According to HSE, the (110) surface of Hf4CN3 (P4/mmm) (9.1 Å film) has an electron work function of 2.1 eV.